Computed values

BaAg₂GeS₄ (001) [I222], thickness t = 11.9 Å by HSE06 → ionization potential 5.7 eV